First-principles data

Calculations on trigonal HgInTeI (P3m1, #156) (-1.6% (0001) biaxial strain) with MGGAC (remark: doubtful) yield an average electron effective mass of 0.51 m_e. Calculations on hexagonal AuCoO2 (P63/mmc, #194) (-2.25% axial strain along [0001] at fixed cross-section) with PBEsol yield a strain energy of 7.472 meV per atom and a σ (uniaxial, tension positive) of -10.29 GPa. Calculations on monoclinic In2HfSiO7 (Cm, #8) (uniaxially strained by +0.8% along [001]) with PBEsol yield a strain energy of 0.224 meV per atom and a σ (uniaxial, tension positive) of 0.827 GPa. Calculations on tetragonal WCo6 (I4/mmm, #139) with PET-OMat-S (machine-learned potential) yield a B0 of 208 GPa. Calculations on 1T-SiTe2 (P-3m1) (+2.4% uniaxial strain along [1-100]) with r2SCAN+D4 yield an atomic volume of 28.3 Å3/atom. With PET-OMat-S (machine-learned potential), we obtain for Sc4PtNi2Ga (R-3m) a B0 of 106 GPa. Calculations on tetragonal In4Ga2Sb3As3 (P-4m2, #115) with r2SCAN yield an a-axis lattice constant of 4.373 Å, a c lattice constant of 18.66 Å, a density of 5.532 g cm⁻³ and a mean nearest-neighbor separation of 2.644 Å. Calculations on orthorhombic Mg2Zn3S2Se3 (Imm2, #44) with HSE06 yield an atomic volume of 23.0 Å3/atom.